Simulation summary

CoAlB [#12] by r2SCAN meta-GGA => theoretical density 5.36 g/cm3, E_hull (compound itself excluded from the hull) 103 meV per atom, atomization energy per atom 5.09 eV per atom, electronic DOS g(EF) 0.17 per eV per atom
CoMoF7 [#11] by r²SCAN+U+rVV10 => theoretical density 3.64 g/cm3, E_hull (compound itself excluded from the hull) 40 meV per atom
Mg22Si25 [#147], NSP calculation by r2SCAN meta-GGA => theoretical density 2.16 g/cm3, atomization energy per atom 3.28 eV per atom, electronic DOS g(EF) 0.062 per eV per atom
Ru2OBr2Cl4 [Cm] by r²SCAN+rVV10 => theoretical density 4.33 g/cm3, E_hull (compound itself excluded from the hull) 30 meV per atom, atomization energy per atom 3.43 eV per atom
Sc6Ir16Si7 [Fm-3m] by r2SCAN meta-GGA => theoretical density 13.56 g/cm3, E_hull (compound itself excluded from the hull) 81 meV per atom, atomization energy per atom 6.77 eV per atom, electronic DOS g(EF) 0.39 per eV per atom
trigonal Bi2Ge2Te5 by r²SCAN+D4 => theoretical density 7.08 g/cm3, E_hull (compound itself excluded from the hull) 43 meV per atom [experimental value: density = 7.244 g/cm³ (trigonal, from X-ray cell)]
RuWO4N [#113] by r²SCAN+rVV10 => theoretical density 7.79 g/cm3, E_hull (compound itself excluded from the hull) 4 meV per atom, atomization energy per atom 6.07 eV per atom
CuFeSc2O5 [#194] by r²SCAN+U => theoretical density 4.44 g/cm3, E_hull (compound itself excluded from the hull) 24 meV per atom
FePtInO5 [Cm] by r²SCAN+U => theoretical density 8.26 g/cm3, E_hull (compound itself excluded from the hull) 81 meV per atom
Mo3CrRh11Pt [Pmm2] by r2SCAN meta-GGA => theoretical density 12.35 g/cm3, E_hull (compound itself excluded from the hull) 18 meV per atom, atomization energy per atom 5.61 eV per atom, electronic DOS g(EF) 0.80 per eV per atom
Cu2Ni4Se5 [#194] by r²SCAN+rVV10 => theoretical density 7.17 g/cm3, atomization energy per atom 4.01 eV per atom
YScTe3 [#63] by r²SCAN+rVV10 => theoretical density 5.85 g/cm3, atomization energy per atom 4.75 eV per atom, electronic DOS g(EF) 0.022 per eV per atom
AlSi2Bi [#6] by r²SCAN+rVV10 => theoretical density 5.39 g/cm3, E_hull (compound itself excluded from the hull) 71 meV per atom, atomization energy per atom 3.91 eV per atom, electronic DOS g(EF) 0.23 per eV per atom
Li3Be2(PO4)F4 [#5], NSP calculation by r2SCAN meta-GGA => theoretical density 2.70 g/cm3, atomization energy per atom 5.16 eV per atom
ScVN2 [Fd-3m] by r2SCAN meta-GGA => theoretical density 5.14 g/cm3, E_hull (compound itself excluded from the hull) 51 meV per atom, atomization energy per atom 6.29 eV per atom, electronic DOS g(EF) 0.12 per eV per atom
Mn3Ga3C [#57] by DFT (PBEsol) => theoretical density 7.92 g/cm3, E_hull (compound itself excluded from the hull) 110 meV per atom, electronic DOS g(EF) 0.52 per eV per atom
PdTiO4 [#14], NSP calculation by r2SCAN meta-GGA => theoretical density 5.78 g/cm3, atomization energy per atom 5.23 eV per atom
Co2CuGe3 [#14] by r2SCAN meta-GGA => theoretical density 8.23 g/cm3, E_hull (compound itself excluded from the hull) 55 meV per atom, atomization energy per atom 4.18 eV per atom, electronic DOS g(EF) 0.22 per eV per atom
MoMnRh6 [P-6m2] by r²SCAN+rVV10 => theoretical density 11.60 g/cm3, E_hull (compound itself excluded from the hull) 21 meV per atom, atomization energy per atom 5.79 eV per atom, electronic DOS g(EF) 0.69 per eV per atom
CuMoTe2S6 [#1] by r²SCAN+rVV10 => theoretical density 4.22 g/cm3, E_hull (compound itself excluded from the hull) 54 meV per atom, atomization energy per atom 3.67 eV per atom, electronic DOS g(EF) 0.15 per eV per atom
MoNi2Cu [#51] by r2SCAN meta-GGA => theoretical density 9.66 g/cm3, E_hull (compound itself excluded from the hull) 44 meV per atom, atomization energy per atom 4.70 eV per atom, electronic DOS g(EF) 0.62 per eV per atom
Ti3Ru2Ir3Si2O20 [Cmmm] by r²SCAN+U => theoretical density 7.21 g/cm3, E_hull (compound itself excluded from the hull) 72 meV per atom, electronic DOS g(EF) 0.17 per eV per atom
AlMo4N5 [R-3m] by r2SCAN meta-GGA => theoretical density 8.24 g/cm3, E_hull (compound itself excluded from the hull) 103 meV per atom, atomization energy per atom 5.66 eV per atom, electronic DOS g(EF) 0.25 per eV per atom
VAsO5 [#5] by r2SCAN meta-GGA => theoretical density 3.31 g/cm3, atomization energy per atom 4.63 eV per atom
Mg3MnV2O6 [#10] by r²SCAN+U => theoretical density 4.58 g/cm3
RbIn2 [#221] by r2SCAN meta-GGA => theoretical density 4.08 g/cm3, E_hull (compound itself excluded from the hull) 42 meV per atom, atomization energy per atom 2.07 eV per atom, electronic DOS g(EF) 0.39 per eV per atom
CuFeO2 [#119] by r²SCAN+U => theoretical density 4.43 g/cm3, E_hull (compound itself excluded from the hull) 120 meV per atom [experimental value: CuFeO2 (delafossite, R-3m): density = 5.41 g/cm³]
Ag2InAs [#38] by r²SCAN+rVV10 => theoretical density 7.72 g/cm3, E_hull (compound itself excluded from the hull) 123 meV per atom, atomization energy per atom 3.07 eV per atom, electronic DOS g(EF) 0.21 per eV per atom
Lu2ScCr6N9 [#148] by HSE06 hybrid DFT => theoretical density 7.66 g/cm3, E_hull (compound itself excluded from the hull) 65 meV per atom
Au2SbI [C2/m] by r²SCAN+rVV10 => theoretical density 9.01 g/cm3, E_hull (compound itself excluded from the hull) 109 meV per atom, atomization energy per atom 3.00 eV per atom, electronic DOS g(EF) 0.32 per eV per atom
MgB2O4 [#111] by r2SCAN meta-GGA => theoretical density 3.15 g/cm3, atomization energy per atom 6.16 eV per atom
Sr2SnWO6 [P-1] by r²SCAN+rVV10 => theoretical density 6.47 g/cm3, E_hull (compound itself excluded from the hull) 53 meV per atom, atomization energy per atom 5.96 eV per atom